Relaxed structures from a DFT study of these cases:
- GaCl3 adsorbed on amorphous HfO2 with 6.7 OH per nm²
- the reaction GaCl3 → GaCl2* + Cl* on amorphous HfO2 with 6.7 OH per nm²
- the reaction O-H* + GaCl3 → O-GaCl2* + HCl on amorphous HfO2 with 6.7 OH per nm²

They can include metastable forms and reference structures, such as a clean host or a free molecule. Learned potentials proposed many of the starting structures, and made any amorphous part.

A slab (Cl3GaH14Hf28O63), relaxed in r2SCAN+rVV10 with the first 49 atoms held:
109
Lattice="11.0452 0 0 -0.3012 10.8186 0 0 0 32.5" pbc="T T F"
H 3.936 6.808 6
O 4.146 7.474 6.655
H 0.503 1.544 7.021
H 2.618 3.776 7.006
O 1.034 0.885 7.479
O 1.971 3.436 7.627
H 6.892 8.544 7.691
O 1.544 9.102 7.87
O 9.528 8.735 8.066
Hf 3.057 7.979 8.209
H 4.377 10.627 8.22
O 2.018 6.307 8.3
O 4.565 9.685 8.312
O 6.901 8.256 8.61
Hf -0.088 9.996 8.558
O 10.165 4.413 8.75
Hf 2.333 1.742 8.914
O 4.261 1.958 8.916
Hf 1.026 4.792 8.981
H 6.879 6.044 8.958
O 9.872 0.572 9.287
O 6.962 5.309 9.578
O 7.57 2.533 9.751
Hf 8.725 8.243 9.782
O 1.72 0.124 9.932
Hf 5.617 9.168 10.042
O 1.548 3.061 10.13
Hf 8.717 4.309 10.109
O 3.958 7.954 10.117
Hf 5.618 2.347 10.356
O 9.403 6.454 10.39
O 10.53 9.066 10.431
O 5.564 0.263 10.567
Hf 8.797 1.012 10.78
O 7.66 9.826 10.836
O 0.983 5.385 10.872
O 5.046 4.194 10.951
O 6.887 7.56 10.973
O 9.74 2.813 11.216
Hf 6.206 5.764 11.69
O 1.466 8.172 11.661
Hf 0.732 10.249 11.7
Hf -0.152 6.857 11.828
Hf 0.517 3.438 11.92
O 7.726 4.499 11.956
O 4.279 2.08 12.061
O 6.846 1.814 12.203
Hf 3.387 7.977 12.179
O 5.192 9.052 12.168
O 9.967 0.165 12.245
O 0.981 1.48 12.34
O 4.17 6.117 12.326
O 10.294 5.039 12.589
O 2.795 10.183 12.556
Hf 5.176 0.307 12.652
Hf 4.021 4 12.766
O 9.396 8.099 12.825
Hf 7.38 8.7 12.767
O 2.081 3.883 13.163
O 6.766 6.863 13.451
O 6.703 10.45 13.54
Hf 7.471 3.125 13.591
O 5.776 4.288 13.582
O 0.446 9.896 13.727
O 0.404 6.855 13.912
Hf 10.774 1.057 13.979
O 8.848 1.736 14.24
O -0.076 3.152 14.222
O 3.017 8.109 14.244
O 4.444 0.109 14.544
Hf 10.256 5.139 14.575
O 8.283 4.729 14.779
H 5.738 4.969 14.824
Hf 10.157 8.593 14.771
Hf 2.244 10.086 14.759
O 7.877 8.692 14.93
O 6.491 1.883 14.972
O 3.208 5.215 15.001
O 1.559 1.225 15.059
Hf 7.891 0.203 15.209
O 3.901 2.882 15.25
Hf 1.861 3.311 15.158
Hf 7.481 6.623 15.326
O 9.592 10.494 15.332
Hf 1.932 6.803 15.373
O 9.497 6.814 15.626
O 0.766 5.04 15.819
O 5.833 5.41 15.756
O 0.987 8.615 15.858
Hf 4.918 1.331 16.078
O 3.072 10.731 16.7
O 6.542 0.074 16.824
Hf 4.197 4.683 16.755
O 2.382 3.593 17.234
O 2.995 6.457 17.166
O 6.877 7.133 17.32
H 2.465 10.816 17.442
O 5.066 2.864 17.543
Cl 8.93 1.793 17.586
H 1.693 4.134 17.637
H 6.164 6.571 17.815
H 7.22 7.855 17.88
H 3.169 6.938 17.978
Ga 7.445 0.367 18.401
H 5.425 2.726 18.43
O 5.122 5.604 18.384
H 5.611 5.076 19.021
Cl 8.164 9.37 19.046
Cl 6.215 1.212 19.969

A slab (Cl3GaH14Hf28O63), relaxed in r2SCAN+rVV10 with the first 49 atoms held:
109
Lattice="11.0452 0 0 -0.3012 10.8186 0 0 0 32.5" pbc="T T F"
H 3.936 6.808 6
O 4.146 7.474 6.655
H 0.503 1.544 7.021
H 2.618 3.776 7.006
O 1.034 0.885 7.479
O 1.971 3.436 7.627
H 6.892 8.544 7.691
O 1.544 9.102 7.87
O 9.528 8.735 8.066
Hf 3.057 7.979 8.209
H 4.377 10.627 8.22
O 2.018 6.307 8.3
O 4.565 9.685 8.312
O 6.901 8.256 8.61
Hf -0.088 9.996 8.558
O 10.165 4.413 8.75
Hf 2.333 1.742 8.914
O 4.261 1.958 8.916
Hf 1.026 4.792 8.981
H 6.879 6.044 8.958
O 9.872 0.572 9.287
O 6.962 5.309 9.578
O 7.57 2.533 9.751
Hf 8.725 8.243 9.782
O 1.72 0.124 9.932
Hf 5.617 9.168 10.042
O 1.548 3.061 10.13
Hf 8.717 4.309 10.109
O 3.958 7.954 10.117
Hf 5.618 2.347 10.356
O 9.403 6.454 10.39
O 10.53 9.066 10.431
O 5.564 0.263 10.567
Hf 8.797 1.012 10.78
O 7.66 9.826 10.836
O 0.983 5.385 10.872
O 5.046 4.194 10.951
O 6.887 7.56 10.973
O 9.74 2.813 11.216
Hf 6.206 5.764 11.69
O 1.466 8.172 11.661
Hf 0.732 10.249 11.7
Hf -0.152 6.857 11.828
Hf 0.517 3.438 11.92
O 7.726 4.499 11.956
O 4.279 2.08 12.061
O 6.846 1.814 12.203
Hf 3.387 7.977 12.179
O 5.192 9.052 12.168
O 9.955 0.173 12.255
O 0.982 1.477 12.333
O 4.171 6.116 12.326
Hf 5.167 0.303 12.645
O 10.292 5.039 12.584
O 2.795 10.182 12.554
Hf 4.019 4.004 12.758
O 9.403 8.101 12.836
Hf 7.392 8.687 12.759
O 2.083 3.876 13.161
O 6.759 6.863 13.453
O 6.707 10.447 13.508
Hf 7.469 3.118 13.6
O 5.771 4.265 13.584
O 0.443 9.899 13.73
O 0.407 6.856 13.913
Hf 10.778 1.065 13.977
O -0.076 3.153 14.212
O 3.023 8.111 14.243
O 8.847 1.737 14.295
O 4.44 0.133 14.539
Hf 10.25 5.143 14.568
O 8.281 4.712 14.791
H 5.723 4.964 14.822
Hf 10.167 8.603 14.815
Hf 2.247 10.088 14.757
O 7.877 8.713 14.922
O 6.506 1.861 15.002
O 3.199 5.213 14.999
O 1.563 1.23 15.061
Hf 7.896 0.141 15.175
Hf 1.858 3.326 15.16
O 3.896 2.887 15.273
Hf 7.479 6.623 15.342
O 9.601 10.523 15.334
Hf 1.935 6.803 15.372
O 9.491 6.805 15.6
O 5.822 5.404 15.749
O 0.758 5.036 15.816
O 1.003 8.627 15.855
Hf 4.908 1.355 16.078
O 3.111 10.712 16.703
O 6.588 0.116 16.804
Hf 4.196 4.696 16.774
O 2.389 3.59 17.238
O 2.981 6.468 17.163
O 6.945 7.136 17.302
H 2.539 10.731 17.476
O 5.098 2.87 17.563
H 6.25 10.324 17.565
H 1.711 4.12 17.675
H 6.192 6.574 17.679
H 3.175 6.951 17.971
Cl 9.46 9.036 18.069
H 5.711 2.901 18.3
O 5.09 5.609 18.374
Ga 7.733 7.948 18.794
H 5.603 5.252 19.103
Cl 6.193 9.334 19.503
Cl 8.115 6.341 20.177

A slab (Cl3GaH14Hf28O63), relaxed in r2SCAN+rVV10 with the first 49 atoms held:
109
Lattice="11.0452 0 0 -0.3012 10.8186 0 0 0 32.5" pbc="T T F"
H 3.936 6.808 6
O 4.146 7.474 6.655
H 0.503 1.544 7.021
H 2.618 3.776 7.006
O 1.034 0.885 7.479
O 1.971 3.436 7.627
H 6.892 8.544 7.691
O 1.544 9.102 7.87
O 9.528 8.735 8.066
Hf 3.057 7.979 8.209
H 4.377 10.627 8.22
O 2.018 6.307 8.3
O 4.565 9.685 8.312
O 6.901 8.256 8.61
Hf -0.088 9.996 8.558
O 10.165 4.413 8.75
Hf 2.333 1.742 8.914
O 4.261 1.958 8.916
Hf 1.026 4.792 8.981
H 6.879 6.044 8.958
O 9.872 0.572 9.287
O 6.962 5.309 9.578
O 7.57 2.533 9.751
Hf 8.725 8.243 9.782
O 1.72 0.124 9.932
Hf 5.617 9.168 10.042
O 1.548 3.061 10.13
Hf 8.717 4.309 10.109
O 3.958 7.954 10.117
Hf 5.618 2.347 10.356
O 9.403 6.454 10.39
O 10.53 9.066 10.431
O 5.564 0.263 10.567
Hf 8.797 1.012 10.78
O 7.66 9.826 10.836
O 0.983 5.385 10.872
O 5.046 4.194 10.951
O 6.887 7.56 10.973
O 9.74 2.813 11.216
Hf 6.206 5.764 11.69
O 1.466 8.172 11.661
Hf 0.732 10.249 11.7
Hf -0.152 6.857 11.828
Hf 0.517 3.438 11.92
O 7.726 4.499 11.956
O 4.279 2.08 12.061
O 6.846 1.814 12.203
Hf 3.387 7.977 12.179
O 5.192 9.052 12.168
O 9.955 0.174 12.255
O 0.982 1.477 12.333
O 4.171 6.115 12.325
Hf 5.167 0.303 12.645
O 10.292 5.039 12.584
O 2.795 10.182 12.553
Hf 4.019 4.004 12.758
O 9.403 8.1 12.836
Hf 7.392 8.687 12.759
O 2.083 3.876 13.161
O 6.759 6.863 13.453
O 6.707 10.447 13.508
Hf 7.469 3.118 13.6
O 5.771 4.264 13.584
O 0.443 9.899 13.73
O 0.407 6.856 13.913
Hf 10.778 1.065 13.977
O -0.076 3.153 14.211
O 3.024 8.112 14.242
O 8.847 1.737 14.295
O 4.44 0.133 14.539
Hf 10.25 5.143 14.568
O 8.281 4.712 14.791
H 5.723 4.964 14.823
Hf 10.167 8.603 14.815
Hf 2.247 10.088 14.757
O 7.877 8.712 14.922
O 6.505 1.861 15.002
O 3.2 5.214 14.999
O 1.562 1.229 15.062
Hf 7.896 0.141 15.175
Hf 1.859 3.326 15.16
O 3.896 2.887 15.274
Hf 7.48 6.622 15.342
O 9.601 10.523 15.334
Hf 1.935 6.803 15.371
O 9.492 6.804 15.6
O 5.822 5.403 15.749
O 0.758 5.036 15.816
O 1.003 8.627 15.855
Hf 4.908 1.355 16.079
O 3.111 10.711 16.703
O 6.588 0.116 16.804
Hf 4.195 4.696 16.775
O 2.387 3.593 17.238
O 2.98 6.468 17.163
O 6.945 7.136 17.302
H 2.54 10.729 17.477
O 5.096 2.869 17.564
H 6.25 10.324 17.565
H 1.708 4.126 17.669
H 6.192 6.574 17.679
H 3.174 6.951 17.971
Cl 9.46 9.036 18.069
H 5.709 2.9 18.301
O 5.089 5.609 18.374
Ga 7.733 7.948 18.795
H 5.603 5.253 19.103
Cl 6.193 9.334 19.504
Cl 8.115 6.341 20.176

A slab (Cl3GaH14Hf28O63), relaxed in r2SCAN+rVV10 with the first 49 atoms held:
109
Lattice="11.0452 0 0 -0.3012 10.8186 0 0 0 32.5" pbc="T T F"
H 3.936 6.808 6
O 4.146 7.474 6.655
H 0.503 1.544 7.021
H 2.618 3.776 7.006
O 1.034 0.885 7.479
O 1.971 3.436 7.627
H 6.892 8.544 7.691
O 1.544 9.102 7.87
O 9.528 8.735 8.066
Hf 3.057 7.979 8.209
H 4.377 10.627 8.22
O 2.018 6.307 8.3
O 4.565 9.685 8.312
O 6.901 8.256 8.61
Hf -0.088 9.996 8.558
O 10.165 4.413 8.75
Hf 2.333 1.742 8.914
O 4.261 1.958 8.916
Hf 1.026 4.792 8.981
H 6.879 6.044 8.958
O 9.872 0.572 9.287
O 6.962 5.309 9.578
O 7.57 2.533 9.751
Hf 8.725 8.243 9.782
O 1.72 0.124 9.932
Hf 5.617 9.168 10.042
O 1.548 3.061 10.13
Hf 8.717 4.309 10.109
O 3.958 7.954 10.117
Hf 5.618 2.347 10.356
O 9.403 6.454 10.39
O 10.53 9.066 10.431
O 5.564 0.263 10.567
Hf 8.797 1.012 10.78
O 7.66 9.826 10.836
O 0.983 5.385 10.872
O 5.046 4.194 10.951
O 6.887 7.56 10.973
O 9.74 2.813 11.216
Hf 6.206 5.764 11.69
O 1.466 8.172 11.661
Hf 0.732 10.249 11.7
Hf -0.152 6.857 11.828
Hf 0.517 3.438 11.92
O 7.726 4.499 11.956
O 4.279 2.08 12.061
O 6.846 1.814 12.203
Hf 3.387 7.977 12.179
O 5.192 9.052 12.168
O 9.954 0.168 12.262
O 0.98 1.479 12.339
O 4.177 6.117 12.33
O 2.798 10.183 12.548
Hf 5.158 0.301 12.64
O 10.291 5.041 12.582
Hf 4.026 4.002 12.767
O 9.404 8.107 12.792
Hf 7.377 8.68 12.765
O 2.085 3.885 13.168
O 6.784 6.846 13.465
O 6.684 10.445 13.517
Hf 7.482 3.126 13.598
O 5.776 4.251 13.598
O 0.448 9.911 13.733
O 0.389 6.872 13.914
Hf 10.77 1.058 13.985
O 10.951 3.152 14.201
O 2.965 8.122 14.225
O 8.843 1.72 14.283
O 4.414 0.189 14.53
Hf 10.22 5.158 14.562
Hf 10.142 8.603 14.748
O 8.275 4.717 14.786
Hf 2.251 10.087 14.76
H 5.839 4.776 14.931
O 7.947 8.745 14.879
O 6.527 1.891 15.045
O 3.222 5.264 14.995
O 1.548 1.238 15.071
Hf 1.829 3.307 15.145
Hf 7.891 0.143 15.17
O 3.883 2.918 15.262
Hf 7.402 6.658 15.413
Hf 1.902 6.824 15.384
O 9.611 10.524 15.391
O 9.465 6.834 15.586
O 0.745 5.037 15.798
O 5.929 5.179 15.874
O 0.984 8.628 15.874
Hf 4.913 1.375 16.084
Cl 5.431 8.001 16.363
Hf 4.147 4.704 16.711
O 3.109 10.73 16.7
O 6.571 0.101 16.808
O 2.367 3.567 17.217
O 2.833 6.361 17.245
H 6.055 10.039 17.167
H 2.553 10.736 17.484
O 5.039 2.877 17.595
H 1.707 4.127 17.642
O 7.711 6.584 17.586
H 8.612 6.374 17.856
H 3.156 6.969 17.917
H 5.838 2.976 18.122
O 5.015 5.491 18.567
Ga 6.521 6.547 19.013
H 4.939 4.86 19.294
Cl 5.967 8.459 19.803
Cl 7.484 5.216 20.443

A slab (Cl3GaH14Hf28O63), relaxed in r2SCAN+rVV10 with the first 49 atoms held:
109
Lattice="11.0452 0 0 -0.3012 10.8186 0 0 0 32.5" pbc="T T F"
H 3.936 6.808 6
O 4.146 7.474 6.655
H 0.503 1.544 7.021
H 2.618 3.776 7.006
O 1.034 0.885 7.479
O 1.971 3.436 7.627
H 6.892 8.544 7.691
O 1.544 9.102 7.87
O 9.528 8.735 8.066
Hf 3.057 7.979 8.209
H 4.377 10.627 8.22
O 2.018 6.307 8.3
O 4.565 9.685 8.312
O 6.901 8.256 8.61
Hf -0.088 9.996 8.558
O 10.165 4.413 8.75
Hf 2.333 1.742 8.914
O 4.261 1.958 8.916
Hf 1.026 4.792 8.981
H 6.879 6.044 8.958
O 9.872 0.572 9.287
O 6.962 5.309 9.578
O 7.57 2.533 9.751
Hf 8.725 8.243 9.782
O 1.72 0.124 9.932
Hf 5.617 9.168 10.042
O 1.548 3.061 10.13
Hf 8.717 4.309 10.109
O 3.958 7.954 10.117
Hf 5.618 2.347 10.356
O 9.403 6.454 10.39
O 10.53 9.066 10.431
O 5.564 0.263 10.567
Hf 8.797 1.012 10.78
O 7.66 9.826 10.836
O 0.983 5.385 10.872
O 5.046 4.194 10.951
O 6.887 7.56 10.973
O 9.74 2.813 11.216
Hf 6.206 5.764 11.69
O 1.466 8.172 11.661
Hf 0.732 10.249 11.7
Hf -0.152 6.857 11.828
Hf 0.517 3.438 11.92
O 7.726 4.499 11.956
O 4.279 2.08 12.061
O 6.846 1.814 12.203
Hf 3.387 7.977 12.179
O 5.192 9.052 12.168
O 9.945 0.154 12.272
O 0.973 1.477 12.334
O 4.181 6.114 12.336
O 2.772 10.166 12.533
Hf 5.17 0.305 12.637
O 10.303 5.04 12.595
Hf 4.029 3.996 12.782
O 9.41 8.078 12.783
Hf 7.4 8.735 12.75
O 2.085 3.879 13.163
O 6.749 6.924 13.48
O 6.665 10.46 13.538
Hf 7.478 3.105 13.623
O 5.786 4.25 13.603
O 0.409 9.915 13.738
O 0.373 6.881 13.933
Hf 10.796 1.079 13.966
O 8.855 1.667 14.248
O -0.083 3.146 14.207
O 3.001 8.111 14.24
O 4.374 0.189 14.486
Hf 10.214 5.133 14.579
Hf 2.241 10.078 14.745
O 8.276 4.669 14.794
Hf 10.178 8.532 14.757
O 8.04 8.853 14.832
H 5.821 4.827 14.927
O 3.218 5.221 15.016
O 1.549 1.231 15.063
O 6.53 1.848 15.071
Hf 7.877 0.159 15.222
Hf 1.864 3.323 15.166
O 3.888 2.864 15.251
Hf 7.391 6.681 15.366
Hf 1.938 6.79 15.391
O 9.427 6.807 15.599
O 9.747 10.561 15.604
O 0.749 5.04 15.803
O 5.908 5.274 15.846
O 0.976 8.617 15.863
Hf 4.882 1.307 16.081
O 6.057 10.586 16.589
O 3.085 10.664 16.667
Hf 4.198 4.683 16.811
O 6.472 7.722 16.797
H 5.972 9.635 16.816
O 2.392 3.579 17.227
O 2.956 6.468 17.174
H 5.925 7.237 17.435
H 2.443 10.77 17.385
Cl 8.716 1.593 17.541
Ga 9.976 10.807 17.462
O 5.07 2.812 17.57
H 1.709 4.051 17.714
H 3.117 6.921 18.006
H 5.651 2.821 18.334
Cl 9.31 8.935 18.271
Cl 0.967 0.806 18.427
O 4.925 5.561 18.469
H 5.633 5.248 19.033

A slab (Cl3GaH14Hf28O63), relaxed in r2SCAN+rVV10 with the first 49 atoms held:
109
Lattice="11.0452 0 0 -0.3012 10.8186 0 0 0 32.5" pbc="T T F"
H 3.936 6.808 6
O 4.146 7.474 6.655
H 0.503 1.544 7.021
H 2.618 3.776 7.006
O 1.034 0.885 7.479
O 1.971 3.436 7.627
H 6.892 8.544 7.691
O 1.544 9.102 7.87
O 9.528 8.735 8.066
Hf 3.057 7.979 8.209
H 4.377 10.627 8.22
O 2.018 6.307 8.3
O 4.565 9.685 8.312
O 6.901 8.256 8.61
Hf -0.088 9.996 8.558
O 10.165 4.413 8.75
Hf 2.333 1.742 8.914
O 4.261 1.958 8.916
Hf 1.026 4.792 8.981
H 6.879 6.044 8.958
O 9.872 0.572 9.287
O 6.962 5.309 9.578
O 7.57 2.533 9.751
Hf 8.725 8.243 9.782
O 1.72 0.124 9.932
Hf 5.617 9.168 10.042
O 1.548 3.061 10.13
Hf 8.717 4.309 10.109
O 3.958 7.954 10.117
Hf 5.618 2.347 10.356
O 9.403 6.454 10.39
O 10.53 9.066 10.431
O 5.564 0.263 10.567
Hf 8.797 1.012 10.78
O 7.66 9.826 10.836
O 0.983 5.385 10.872
O 5.046 4.194 10.951
O 6.887 7.56 10.973
O 9.74 2.813 11.216
Hf 6.206 5.764 11.69
O 1.466 8.172 11.661
Hf 0.732 10.249 11.7
Hf -0.152 6.857 11.828
Hf 0.517 3.438 11.92
O 7.726 4.499 11.956
O 4.279 2.08 12.061
O 6.846 1.814 12.203
Hf 3.387 7.977 12.179
O 5.192 9.052 12.168
O 9.908 0.168 12.296
O 0.971 1.476 12.334
O 4.19 6.126 12.36
O 2.755 10.169 12.524
Hf 5.167 0.305 12.634
O 10.288 5.054 12.595
Hf 4.032 3.949 12.842
O 9.41 8.089 12.786
Hf 7.4 8.745 12.752
O 2.058 4.002 13.165
O 6.769 6.949 13.494
Hf 7.476 3.12 13.624
O 5.821 4.305 13.612
O 6.656 10.461 13.568
O 0.395 9.924 13.729
O 0.374 6.893 13.928
Hf 10.758 1.084 13.958
O -0.087 3.149 14.131
O 3.005 8.121 14.24
O 8.827 1.667 14.367
O 4.361 0.167 14.468
Hf 10.235 5.138 14.577
Hf 10.193 8.55 14.744
Hf 2.233 10.076 14.727
O 3.833 2.81 14.787
O 8.298 4.684 14.809
H 5.833 4.877 14.934
O 8.061 8.873 14.85
O 1.516 1.211 15.059
O 6.498 1.888 15.084
Hf 1.847 3.3 15.122
O 3.283 5.273 15.116
Hf 7.81 0.141 15.281
Hf 7.44 6.71 15.375
Hf 1.936 6.802 15.381
O 9.473 6.825 15.623
O 9.761 10.586 15.638
O 0.806 5.036 15.764
O 0.979 8.621 15.846
O 5.936 5.334 15.858
Hf 4.741 1.451 15.976
O 5.843 10.681 16.497
O 3.029 10.762 16.651
H 5.691 9.784 16.831
Hf 4.244 4.889 16.883
O 6.63 7.721 16.882
O 2.754 3.346 17.097
O 2.89 6.561 17.227
Ga 10.508 0.468 17.306
Cl 10.817 2.654 17.277
O 5.282 3.035 17.36
H 6.24 3.147 17.366
H 2.407 10.759 17.392
H 6.097 7.262 17.551
H 2.131 3.283 17.829
H 2.964 7.062 18.042
Cl 8.447 0.391 18.077
O 4.958 5.801 18.522
Cl 0.556 10.336 18.63
H 5.601 5.38 19.098

A slab (Cl2GaH13Hf28O63), relaxed in r2SCAN+rVV10 with the first 49 atoms held:
107
Lattice="11.0452 0 0 -0.3012 10.8186 0 0 0 32.5" pbc="T T F"
H 3.936 6.808 6
O 4.146 7.474 6.655
H 0.503 1.544 7.021
H 2.618 3.776 7.006
O 1.034 0.885 7.479
O 1.971 3.436 7.627
H 6.892 8.544 7.691
O 1.544 9.102 7.87
O 9.528 8.735 8.066
Hf 3.057 7.979 8.209
H 4.377 10.627 8.22
O 2.018 6.307 8.3
O 4.565 9.685 8.312
O 6.901 8.256 8.61
Hf -0.088 9.996 8.558
O 10.165 4.413 8.75
Hf 2.333 1.742 8.914
O 4.261 1.958 8.916
Hf 1.026 4.792 8.981
H 6.879 6.044 8.958
O 9.872 0.572 9.287
O 6.962 5.309 9.578
O 7.57 2.533 9.751
Hf 8.725 8.243 9.782
O 1.72 0.124 9.932
Hf 5.617 9.168 10.042
O 1.548 3.061 10.13
Hf 8.717 4.309 10.109
O 3.958 7.954 10.117
Hf 5.618 2.347 10.356
O 9.403 6.454 10.39
O 10.53 9.066 10.431
O 5.564 0.263 10.567
Hf 8.797 1.012 10.78
O 7.66 9.826 10.836
O 0.983 5.385 10.872
O 5.046 4.194 10.951
O 6.887 7.56 10.973
O 9.74 2.813 11.216
Hf 6.206 5.764 11.69
O 1.466 8.172 11.661
Hf 0.732 10.249 11.7
Hf -0.152 6.857 11.828
Hf 0.517 3.438 11.92
O 7.726 4.499 11.956
O 4.279 2.08 12.061
O 6.846 1.814 12.203
Hf 3.387 7.977 12.179
O 5.192 9.052 12.168
O 9.957 0.166 12.263
O 0.974 1.483 12.341
O 4.168 6.115 12.331
O 2.792 10.184 12.545
Hf 5.159 0.3 12.633
O 10.291 5.038 12.608
Hf 7.386 8.701 12.747
Hf 4.03 3.994 12.775
O 9.417 8.088 12.798
O 2.089 3.877 13.153
O 6.729 6.896 13.469
O 6.697 10.465 13.487
Hf 7.471 3.129 13.605
O 5.779 4.267 13.601
O 0.447 9.906 13.724
O 0.406 6.834 13.937
Hf 10.784 1.066 13.991
O 8.867 1.739 14.241
O 3.047 8.129 14.241
O -0.043 3.176 14.258
O 4.446 0.133 14.527
Hf 10.193 5.132 14.593
O 8.264 4.717 14.781
Hf 10.153 8.596 14.757
O 7.942 8.772 14.834
Hf 2.251 10.104 14.755
H 5.772 4.878 14.943
O 1.6 1.214 15.039
O 3.145 5.197 15.031
Hf 7.919 0.143 15.142
O 6.572 1.872 15.085
Hf 1.91 3.268 15.149
O 3.923 2.835 15.181
Hf 7.395 6.708 15.384
Hf 1.959 6.859 15.354
O 9.632 10.523 15.38
O 9.442 6.838 15.61
O 0.998 8.643 15.848
O 5.846 5.325 15.854
O 0.674 5.123 15.97
Hf 4.934 1.331 16.07
O 3.108 10.709 16.698
O 6.234 10.711 16.692
Hf 4.146 4.692 16.839
O 6.6 7.686 16.933
H 6.139 9.784 16.985
O 2.969 6.517 17.142
O 2.34 3.602 17.195
H 6.029 7.198 17.544
H 2.518 10.756 17.455
O 5.03 2.821 17.575
Cl 10.204 2.938 17.628
Ga 0.773 4.41 17.731
H 2.999 6.895 18.025
H 5.589 2.848 18.354
O 4.843 5.526 18.523
H 5.475 5.174 19.15
Cl 0.693 5.753 19.377

A slab (H14Hf28O63), relaxed in r2SCAN+rVV10 with the first 49 atoms held:
105
Lattice="11.0452 0 0 -0.3012 10.8186 0 0 0 32.5" pbc="T T F"
H 3.936 6.808 6
O 4.146 7.474 6.655
H 0.503 1.544 7.021
H 2.618 3.776 7.006
O 1.034 0.885 7.479
O 1.971 3.436 7.627
H 6.892 8.544 7.691
O 1.544 9.102 7.87
O 9.528 8.735 8.066
Hf 3.057 7.979 8.209
H 4.377 10.627 8.22
O 2.018 6.307 8.3
O 4.565 9.685 8.312
O 6.901 8.256 8.61
Hf -0.088 9.996 8.558
O 10.165 4.413 8.75
Hf 2.333 1.742 8.914
O 4.261 1.958 8.916
Hf 1.026 4.792 8.981
H 6.879 6.044 8.958
O 9.872 0.572 9.287
O 6.962 5.309 9.578
O 7.57 2.533 9.751
Hf 8.725 8.243 9.782
O 1.72 0.124 9.932
Hf 5.617 9.168 10.042
O 1.548 3.061 10.13
Hf 8.717 4.309 10.109
O 3.958 7.954 10.117
Hf 5.618 2.347 10.356
O 9.403 6.454 10.39
O 10.53 9.066 10.431
O 5.564 0.263 10.567
Hf 8.797 1.012 10.78
O 7.66 9.826 10.836
O 0.983 5.385 10.872
O 5.046 4.194 10.951
O 6.887 7.56 10.973
O 9.74 2.813 11.216
Hf 6.206 5.764 11.69
O 1.466 8.172 11.661
Hf 0.732 10.249 11.7
Hf -0.152 6.857 11.828
Hf 0.517 3.438 11.92
O 7.726 4.499 11.956
O 4.279 2.08 12.061
O 6.846 1.814 12.203
Hf 3.387 7.977 12.179
O 5.192 9.052 12.168
O 9.969 0.178 12.26
O 1 1.492 12.354
O 4.181 6.127 12.351
Hf 5.158 0.3 12.633
O 10.287 5.045 12.602
O 2.787 10.192 12.559
Hf 7.382 8.687 12.75
Hf 4.044 3.955 12.822
O 9.412 8.106 12.803
O 2.071 4.013 13.138
O 6.761 6.889 13.471
O 6.708 10.465 13.476
Hf 7.483 3.156 13.586
O 5.81 4.326 13.619
O 0.446 9.917 13.731
O 0.401 6.868 13.921
Hf 10.781 1.069 13.992
O -0.055 3.16 14.201
O 3.003 8.114 14.245
O 8.855 1.75 14.282
O 4.481 0.057 14.54
Hf 10.255 5.153 14.59
Hf 10.157 8.62 14.749
O 3.862 2.78 14.79
O 8.307 4.708 14.843
Hf 2.251 10.089 14.758
O 7.926 8.763 14.864
O 6.528 1.899 15.023
H 5.753 4.969 14.954
Hf 7.878 0.161 15.137
O 1.544 1.232 15.088
Hf 1.878 3.339 15.089
O 3.207 5.223 15.127
Hf 7.487 6.687 15.394
Hf 1.917 6.823 15.377
O 9.601 10.533 15.393
O 9.513 6.85 15.622
O 0.774 5.012 15.842
Hf 4.822 1.469 15.946
O 5.856 5.428 15.87
O 0.985 8.648 15.86
O 6.484 0.042 16.706
O 3.09 10.808 16.698
Hf 4.201 4.891 16.917
O 2.691 3.344 17.105
H 5.952 9.997 17.072
O 2.992 6.668 17.166
O 6.96 7.413 17.177
O 5.302 3.052 17.333
H 6.253 3.208 17.329
H 2.738 0.148 17.385
H 7.552 7.97 17.685
H 2.111 3.455 17.864
H 3.042 7.083 18.03
O 4.404 5.399 18.83
H 4.988 4.903 19.406
